First-principles data

Compound	Space group	System	Method	Net spin moment of the cell [μB]	Largest spin moment on one atom [μB]
trigonal AgF6Ru	P-31c	Ir(Ru), 1 out of 6	PBEsol	17	1.665
scheelite-type CaO4W	-	Bi(Ca), 12.5% Bi-doped	r2SCAN	1	0.176
M'-O4TaY	-	Cd(Y), 1 out of 4	r2SCAN	1	0.165
orthorhombic Mo3S4Se4W	Imm2	Fe(Mo) (next to 3 S and 3 Se), 1 out of 6	vdW-DF2	2	1.928